Calculated properties

calcium iridium silicide Ca₃IrSi₃ in Cmcm
functional: r2SCAN with the coupling to phonons
γ (r2SCAN): 9.38 mJ/(mol K²)